Simulation summary

monoclinic ordered In₀.₅Ga₀.₅Se₀.₇₅Te₀.₂₅ (space group Cm, #8), (100) biaxial strain, ε = +2%; PBE+D3(BJ); cell parameter a 16.26 Å; b-axis length 4.069 Å; c-axis lattice parameter 7.064 Å; density ρ 5.270 g/cm3; average distance from each atom to its closest neighbor 2.572 Å; shortest Se–X distance (X in the first shell) 2.490 Å
cuprostibite (dicopper antimonide), (001) biaxial strain, ε = +1.5%; DFT-PBE; cell parameter a 4.093 Å; c-axis lattice parameter 6.062 Å; density ρ 8.138 g/cm3; average distance from each atom to its closest neighbor 2.614 Å; shortest Sb–X distance (X in the first shell) 2.660 Å; maximum distance from Sb to its first-shell neighbors 2.903 Å [expt.: unstrained Cu2Sb (P4/nmm): density = 8.339 g/cm³; unstrained Cu2Sb (tP6, P4/nmm): a = 4 Å]